r²SCAN+D3(BJ)+SOC run on TaNb2Te6H3 (No. 8) (remark: doubtful) finished: hole effective mass m_h* harmonically averaged over directions = 1.750 mₑ
r²SCAN+D3(BJ) run on Cd2MgZn3Se6 (No. 1) finished: hole effective mass m_h* harmonically averaged over directions = 0.314 mₑ
PBEsol run on SrCu2SiS3Se (P1) finished: hole effective mass m_h* harmonically averaged over directions = 1.231 mₑ, Voigt–Reuss–Hill shear modulus = 22.72 GPa, Hill-averaged Young's modulus = 58.21 GPa, Poisson's ratio (Voigt–Reuss–Hill average) = 0.281, longitudinal wave speed c_L in a polycrystal = 4.194 km/s
LDA run on NaScTiPbO6 (No. 146) (remark: doubtful) finished: hole effective mass m_h* harmonically averaged over directions = 3.519 mₑ
r2SCAN run on Cs2SrH4 (No. 139) finished: hole effective mass m_h* harmonically averaged over directions = 1.276 mₑ
r²SCAN+D3(BJ)-ATM run on YScGe2O7 (No. 5) finished: hole effective mass m_h* harmonically averaged over directions = 1.830 mₑ
LDA run on Bi7SbO12 (P1) finished: hole effective mass m_h* harmonically averaged over directions = 1.048 mₑ
r2SCAN run on Li2TlAlSe4 (No. 82) finished: hole effective mass m_h* harmonically averaged over directions = 0.544 mₑ
OFR2 run on Lu5YO9 (No. 157) finished: hole effective mass m_h* harmonically averaged over directions = 0.917 mₑ
rVV10 run on Ge6SSeTe4 (P3m1) finished: hole effective mass m_h* harmonically averaged over directions = 0.313 mₑ, Voigt–Reuss–Hill shear modulus = 18.86 GPa, Hill-averaged Young's modulus = 47.96 GPa, elastic stiffness coefficient c11 = 83.98 GPa, elastic stiffness coefficient c12 = 24.69 GPa
PBEsol+U run on Zn2ZrO4 (No. 12) finished: hole effective mass m_h* harmonically averaged over directions = 1.669 mₑ
HISS run on InGaAs2O8 (Immm) finished: hole effective mass m_h* harmonically averaged over directions = 1.419 mₑ, Voigt–Reuss–Hill shear modulus = 118.0 GPa, Hill-averaged Young's modulus = 302.2 GPa, Γ-point frequency of the computational cell's topmost phonon branch = 885.1 cm⁻¹, energy relative to the composition-weighted average of GaAsO4 and InAsO4 in their Cmmm forms = 24.17 meV/atom, Poisson's ratio (Voigt–Reuss–Hill average) = 0.281
r2SCAN run on NaLa2FeO6 (R-3) finished: hole effective mass m_h* harmonically averaged over directions = 4.644 mₑ, maximum site-projected spin moment = 2.492 μB
r2SCAN run on CrSbF6 (R-3) finished: hole effective mass m_h* harmonically averaged over directions = 3.612 mₑ
r²SCAN+D3(BJ) run on KMg4As3 (R-3m) finished: hole effective mass m_h* harmonically averaged over directions = 0.367 mₑ
r2SCAN run on Cs2Ag2Cd2Te3Se (No. 5) (remark: doubtful) finished: hole effective mass m_h* harmonically averaged over directions = 0.505 mₑ
PBEsol run on Li2PbGeSe4 (No. 121) finished: hole effective mass m_h* harmonically averaged over directions = 0.495 mₑ, Voigt–Reuss–Hill shear modulus = 17.51 GPa, Hill-averaged Young's modulus = 45.81 GPa, elastic stiffness coefficient c11 = 71.12 GPa, elastic stiffness coefficient c12 = 27.88 GPa
GLLB-SC run on TiSi2C3 (No. 186) finished: hole effective mass m_h* harmonically averaged over directions = 0.618 mₑ
OFR2 run on RbBaBO3 (No. 12) (remark: doubtful) finished: hole effective mass m_h* harmonically averaged over directions = 3.779 mₑ
PBEsol run on Rb2PtF4Cl2 (No. 139) finished: hole effective mass m_h* harmonically averaged over directions = 2.212 mₑ
SOGGA run on GaAl2BN4 (No. 82) finished: hole effective mass m_h* harmonically averaged over directions = 0.608 mₑ, Voigt–Reuss–Hill shear modulus = 142.6 GPa, Hill-averaged Young's modulus = 355.5 GPa, elastic stiffness coefficient c11 = 358.1 GPa, elastic stiffness coefficient c12 = 165.8 GPa
r2SCAN run on Mg4SiGeO8 (No. 216) finished: hole effective mass m_h* harmonically averaged over directions = 2.158 mₑ, Γ-point frequency of the computational cell's topmost phonon branch = 803.7 cm⁻¹, energy relative to the composition-weighted average of Mg2SiO4 and Mg2GeO4 in their Fd-3m forms = 4.629 meV/atom
HSE06 run on K2SnCd2Te4 (No. 12) (remark: doubtful) finished: hole effective mass m_h* harmonically averaged over directions = 0.594 mₑ
r2SCAN run on KLiCdS2 (No. 13) (remark: doubtful) finished: hole effective mass m_h* harmonically averaged over directions = 0.922 mₑ